When HfNbN₂ (space group P3̄m1, no. 164) is calculated with r²SCAN, the density of electronic states g(E) within roughly 0.2 eV on either side of the Fermi level is 0.243 states/eV per atom.
When Ti2AlN (space group P63/mmc) (-1% uniaxial strain along [1-100]) is calculated with GGA-PBEsol (remark: without LO-TO splitting), the highest optical phonon frequency at Γ is 629 cm⁻¹.